Simulation summary

We ran r²SCAN on the 54 Zn atoms in amorphous oxide of In and Zn in the atomic ratio 1:3 (defect-free, quenched sample 1) (remark: not checked against measurements; a learned potential made the glass) and found that its rms deviation of per-atom initial-state Zn 1s shifts from their mean is 0.27 eV, its minimum initial-state Zn 1s binding energy shift relative to the mean is -0.49 eV and its most positive initial-state Zn 1s chemical shift from the average binding energy of these zinc atoms is 0.56 eV.

When the 12 Zn atoms in amorphous oxide of Ga and Zn in the atomic ratio 5:1 (defect-free, quenched sample 1) is calculated with r²SCAN (remark: not checked against measurements; a learned potential made the glass), the rms deviation of per-atom initial-state Zn 1s shifts from their mean is 0.27 eV, the minimum initial-state Zn 1s binding energy shift relative to the mean is -0.48 eV and the most positive initial-state Zn 1s chemical shift from the average binding energy of these zinc atoms is 0.56 eV.

When the 24 Zn atoms in a-InGaZnO₄ (defect-free, quenched sample 3) is calculated with r²SCAN (remark: not checked against measurements; a learned potential made the glass), the rms deviation of per-atom initial-state Zn 1s shifts from their mean is 0.24 eV, the minimum initial-state Zn 1s binding energy shift relative to the mean is -0.54 eV and the most positive initial-state Zn 1s chemical shift from the average binding energy of these zinc atoms is 0.46 eV.

We ran r²SCAN on the 24 Zn atoms in amorphous In-Ga-Zn oxide (In:Ga:Zn = 1:3:2) (defect-free, quenched sample 1) (remark: not checked against measurements; a learned potential made the glass) and found that its rms deviation of per-atom initial-state Zn 1s shifts from their mean is 0.28 eV, its minimum initial-state Zn 1s binding energy shift relative to the mean is -0.69 eV and its most positive initial-state Zn 1s chemical shift from the average binding energy of these zinc atoms is 0.42 eV.

When the 24 Zn atoms in amorphous oxide with a metal composition of In:Ga:Zn = 4:2:3 (defect-free, quenched sample 5) is calculated with r²SCAN (remark: not checked against measurements; a learned potential made the glass), the rms deviation of per-atom initial-state Zn 1s shifts from their mean is 0.38 eV, the minimum initial-state Zn 1s binding energy shift relative to the mean is -0.86 eV and the most positive initial-state Zn 1s chemical shift from the average binding energy of these zinc atoms is 0.72 eV.

We ran r²SCAN on the 24 Zn atoms in amorphous oxide with a metal composition of In:Ga:Zn = 3:1:2 (defect-free, quenched sample 2) (remark: not checked against measurements; a learned potential made the glass) and found that its rms deviation of per-atom initial-state Zn 1s shifts from their mean is 0.20 eV, its minimum initial-state Zn 1s binding energy shift relative to the mean is -0.35 eV and its most positive initial-state Zn 1s chemical shift from the average binding energy of these zinc atoms is 0.42 eV.

We ran r²SCAN on the 36 Zn atoms in amorphous oxide of Ga and Zn in the atomic ratio 1:1 (defect-free, quenched sample 1) (remark: not checked against measurements; a learned potential made the glass) and found that its rms deviation of per-atom initial-state Zn 1s shifts from their mean is 0.36 eV, its minimum initial-state Zn 1s binding energy shift relative to the mean is -1.14 eV and its most positive initial-state Zn 1s chemical shift from the average binding energy of these zinc atoms is 0.61 eV.

When the 42 Zn atoms in amorphous oxide with a metal composition of In:Ga:Zn = 1:3:6 (defect-free, quenched sample 4) is calculated with r²SCAN (remark: not checked against measurements; a learned potential made the glass), the rms deviation of per-atom initial-state Zn 1s shifts from their mean is 0.31 eV, the minimum initial-state Zn 1s binding energy shift relative to the mean is -0.45 eV and the most positive initial-state Zn 1s chemical shift from the average binding energy of these zinc atoms is 0.70 eV.